DFT results

* Mg3CdTe4 (P-43m), Ag on Cd's site, an ordered alloy, with the pure elements as reservoirs: r2SCAN+rVV10 with HSE06 band edges (remark: not checked against measurements) midgap formation energy 1.27 eV, favored charge state for the Fermi level at the gap center -1 e
* near-interface carbon interstitial in SiO₂/4H-SiC(112̄0), 6.3 Å into the 4H-SiC from interface 2, bonded to 1 C + 2 Si at charge +2, bonded to 1 C + 3 Si at charge -2: HSE06 (remark: one site in one model) total spin magnetisation in charge state -2 0.00 μ_B, shortest interatomic distance from the C atom to a bonded neighbor, C, charge state -2 1.467 Å, atomic charge of C in the intrinsic atomic orbital basis, charge state -2 -0.98 e
* C on O's site with added F near the interface of amorphous SiO2 on amorphous InGaZnO4 (model 2), 6.6 Å into the amorphous InGaZnO4 from interface 1: TASK (remark: one site in one model; includes a wider rearrangement of the stack; an unsure charge correction; the same calculation in HSE06 missed its lab check) E(+5/+3) − EV, with EV of amorphous InGaZnO₄ 1.45 eV
* zinc monoselenide, silicon incorporated on the zinc sublattice (Si_Zn), charge +2: r2SCAN off-center displacement of Si 0.00 Å